Calculated properties

| compound | system | method | remark | ΔG°(25 °C) [kJ mol⁻¹] |
|---|---|---|---|---|
| aqueous conversion of [ReO3(C6H5O2)(H2O)] (octahedral, singlet, ligand bound by 1 phenolic O and 1 phenolic OH, protonated at coordinated phenolic O) to [ReO3(C6H5O2)] (trigonal bipyramidal, singlet, ligand bound by 1 phenolic O and 1 phenolic OH, protonated at coordinated phenolic O) | balanced by liquid water; ligand, in any protonation state: catecholate | ωB97M-V/SMD//B3LYP-D4 with 12 explicit outer waters and a learned potential's vibrations | not checked against measurements; unsure by about 10 kJ/mol; a species often fell apart among outer waters | 29.0 |
| aqueous conversion of [VO(C6H5O2)2(H2O)2]⁺ (distorted octahedral, singlet, ligand bound by 2 phenolic O and 1 phenolic OH, protonated at coordinated phenolic O and phenolic O) to [VO(C6H5O2)(C6H6O2)(OH)(H2O)2]⁺ (octahedral, singlet, ligand bound by 1 phenolic O and 1 phenolic OH, protonated at coordinated phenolic O and phenolic O ×2) | balanced by liquid water; ligand, in any protonation state: catecholate | LC-ωPBE-D3(BJ)/SMD//B3LYP-D4 with no outer waters | not checked against measurements | 27.8 |